Calculated properties

Within r2SCAN + spin-orbit coupling, monoclinic AgS₂Cl in C2/m, monoclinic is found to have a valence spin splitting of 0.00 meV, a valence spin splitting coefficient α of 0.00 eV Å, a conduction spin splitting of 0.00 meV and a conduction spin splitting coefficient α of 0.00 eV Å.
PbBiO2I in Cmcm was studied in r2SCAN + spin-orbit coupling, where its valence spin splitting equals 0.00 meV, its valence spin splitting coefficient α equals 0.00 eV Å, its conduction spin splitting equals 0.00 meV and its conduction spin splitting coefficient α equals 0.00 eV Å.
triclinic C₄H₂N₃S₂ in P-1, triclinic was studied in r2SCAN + spin-orbit coupling, where its valence spin splitting equals 0.00 meV, its valence spin splitting coefficient α equals 0.00 eV Å, its conduction spin splitting equals 0.00 meV and its conduction spin splitting coefficient α equals 0.00 eV Å.
tetragonal RbKCaH₄ in I4mm, tetragonal was studied in r2SCAN + spin-orbit coupling, where its valence spin splitting equals 15 meV and its conduction spin splitting equals 0.00 meV.
Within r2SCAN + spin-orbit coupling, monoclinic LiCuCl₄ in P2₁/c, monoclinic is found to have a valence spin splitting of 0.00 meV, a valence spin splitting coefficient α of 0.00 eV Å, a conduction spin splitting of 0.00 meV and a conduction spin splitting coefficient α of 0.00 eV Å.
Within r2SCAN + spin-orbit coupling, RbVO(SO4)2 in P212121 is found to have a valence spin splitting of 0.00 meV and a conduction spin splitting of 0.00 meV.
rhombohedral Li₆BiP in R-3m, rhombohedral was studied in r2SCAN + spin-orbit coupling, where its valence spin splitting equals 0.00 meV, its valence spin splitting coefficient α equals 0.00 eV Å, its conduction spin splitting equals 0.00 meV and its conduction spin splitting coefficient α equals 0.00 eV Å.
monoclinic Rb₂CaV₂O₇ in P2₁/c, monoclinic was studied in r2SCAN + spin-orbit coupling, where its valence spin splitting equals 0.00 meV, its valence spin splitting coefficient α equals 0.00 eV Å, its conduction spin splitting equals 0.00 meV and its conduction spin splitting coefficient α equals 0.00 eV Å.
monoclinic C₂₁H₁₄F₂OS in P2₁, monoclinic was studied in r2SCAN + spin-orbit coupling, where its valence spin splitting equals 1 meV and its conduction spin splitting equals 0.00 meV.
Within r2SCAN + spin-orbit coupling, K2TaPN4 in I-4 is found to have a valence spin splitting of 0.00 meV, a conduction spin splitting of 59 meV and a conduction spin splitting coefficient α of 0.36 eV Å.
Within r2SCAN + spin-orbit coupling, orthorhombic Sr₂HfO₄ in Pbam, orthorhombic is found to have a valence spin splitting of 0.00 meV, a valence spin splitting coefficient α of 0.00 eV Å, a conduction spin splitting of 0.00 meV and a conduction spin splitting coefficient α of 0.00 eV Å.
Within r2SCAN + spin-orbit coupling, ZnBeS2 in P3m1 is found to have a valence spin splitting of 0.00 meV and a conduction spin splitting of 1 meV.
Within r2SCAN + spin-orbit coupling, RaSrGa4O8 in Imm2 is found to have a valence spin splitting of 1 meV and a conduction spin splitting of 0.00 meV.
Within r2SCAN + spin-orbit coupling, monoclinic Ba₂HOI in C2/m, monoclinic is found to have a valence spin splitting of 0.00 meV, a valence spin splitting coefficient α of 0.00 eV Å, a conduction spin splitting of 0.00 meV and a conduction spin splitting coefficient α of 0.00 eV Å.
Within r2SCAN + spin-orbit coupling, triclinic Bi₂Se₄Cl₇ in P-1, triclinic is found to have a valence spin splitting of 0.00 meV, a valence spin splitting coefficient α of 0.00 eV Å, a conduction spin splitting of 0.00 meV and a conduction spin splitting coefficient α of 0.00 eV Å.
Within r2SCAN + spin-orbit coupling, rhombohedral TlAcI in R-3m, rhombohedral is found to have a valence spin splitting of 0.00 meV, a valence spin splitting coefficient α of 0.00 eV Å, a conduction spin splitting of 0.00 meV and a conduction spin splitting coefficient α of 0.00 eV Å.